First-principles data

ScAgGa in #187 was studied in PET-MAD-S 1.6 (machine-learned potential) (remark: without LO-TO splitting), where its maximum zone-center phonon frequency (no LO-TO splitting) equals 206 cm⁻¹.
Ca6PtO8 in #225 was studied in SCAN, where its reciprocal of the direction-averaged inverse hole effective mass equals 2.062 m_0.
YZr2N3 in P-3m1 was studied in PET-OMat-S (machine-learned potential), where its lowest Γ-point phonon frequency excluding acoustic modes (imaginary reported as negative) equals 137.2 cm⁻¹.
Within r2SCAN meta-GGA, Ba4Zn5Bi in #12 is found to have an aggregate shear-wave velocity V_S of 1.469 km/s and a Debye characteristic temperature from elastic data of 155.0 K.